Formula	Case	Functional	Remark	Rh-C separation at the saddle point for the dissociating bond [Å]	ν‡ (magnitude of the imaginary frequency, fixed slab) [1/cm]	net QTAIM charge on the adsorbate in the transition state [e]	Zero-point energy correction to the forward activation energy [eV]
reaction Rh(MeCp)(chd)* → Rh(MeCp)* + chd* on Rh(111)	chd: 1,3-cyclohexadiene	rev-vdW-DF2	the saddle is mainly another motion than the bond's breaking	2.12	95	0.10	-0.13